compound & space group & case & functional & remark & result \\
\hline
Ti$_{5}$Ge$_{2.25}$Ga$_{0.75}$ & No. 193 & statistically disordered mixed crystal & r²SCAN & - & average Ti–Ge bond length 2.69 Å; average Ti–Ga bond length 2.70 Å; average Ge–Ge nearest-neighbor distance 3.11 Å; average Ge–Ga bond length 3.07 Å; average Ga–Ga nearest-neighbor distance 3.06 Å \\
ZnO$_{0.964}$Se$_{0.036}$ & No. 186 & statistically disordered mixed crystal & r²SCAN & - & average Zn–O bond length 1.98 Å; average Zn–Se bond length 2.35 Å \\
Sn$_{0.881}$Hf$_{0.119}$O$_{2}$ & No. 136 & statistically disordered mixed crystal & r²SCAN & - & average Sn–O bond length 2.07 Å; average Hf–O bond length 2.08 Å \\
Sn$_{0.25}$Ir$_{0.75}$O$_{2}$ & No. 136 & statistically disordered mixed crystal & r²SCAN & Its Ir was calculated without spin, though such an ion may have a moment. In our three tests the state with spin was the lower, so these values may be a wrong state's & average Sn–O bond length 2.05 Å; average Ir–O bond length 1.99 Å \\
LaPd0.25Ni0.75Ge2 & Cmcm & random alloy & r²SCAN & - & average Pd–Ge bond length 2.52 Å; average Ni–Ge bond length 2.41 Å \\
Ca$_{0.25}$Sr$_{0.75}$V$_{4}$O$_{9}$ & No. 85 & statistically disordered mixed crystal & r2SCAN+U & - & average Ca–O bond length 2.48 Å; average Sr–O bond length 2.56 Å \\
Ir$_{0.492}$Al$_{0.508}$ & No. 225 & statistically disordered mixed crystal & r²SCAN & - & average Ir–Ir nearest-neighbor distance 2.82 Å; average Ir–Al bond length 2.66 Å; average Al–Al nearest-neighbor distance 2.85 Å \\
In2O2.812Se0.188 & Ia-3 & random alloy & r²SCAN & - & average In–O bond length 2.22 Å; average In–Se bond length 2.50 Å \\
YN$_{0.733}$S$_{0.267}$ & No. 225 & statistically disordered mixed crystal & r²SCAN & - & average Y–N bond length 2.49 Å; average Y–S bond length 2.69 Å \\
WTe0.733Se1.267 & P63/mmc & random alloy & r2SCAN+rVV10 & - & average W–Te bond length 2.71 Å; average W–Se bond length 2.54 Å \\
Hf$_{0.889}$Zr$_{0.111}$Se$_{2}$ & No. 164 & statistically disordered mixed crystal & r2SCAN+rVV10 & - & average Hf–Se bond length 2.67 Å; average Zr–Se bond length 2.69 Å \\
Cu2ZnSiSe3.583S0.417 & Pmn21 & random alloy & r²SCAN & - & average Cu–Se bond length 2.41 Å; average Cu–S bond length 2.28 Å; average Zn–Se bond length 2.47 Å; average Zn–S bond length 2.39 Å; average Si–Se bond length 2.30 Å; average Si–S bond length 2.17 Å \\
FeInO$_{3}$ & No. 167 & statistically disordered mixed crystal & r2SCAN+U & - & average Fe–O bond length 2.07 Å; average In–O bond length 2.17 Å \\
MgGe$_{0.75}$Si$_{0.25}$As$_{2}$ & No. 122 & statistically disordered mixed crystal & r²SCAN & - & average Ge–As bond length 2.44 Å; average Si–As bond length 2.36 Å \\
CaSrO (Ca content 10.8%) & No. 225 & statistically disordered mixed crystal & r²SCAN & - & average Ca–O bond length 2.49 Å; average Sr–O bond length 2.57 Å \\
Mo$_{0.75}$Nb$_{0.25}$Se$_{2}$ & No. 160 & statistically disordered mixed crystal & r2SCAN+rVV10 & - & average Mo–Se bond length 2.53 Å; average Nb–Se bond length 2.58 Å \\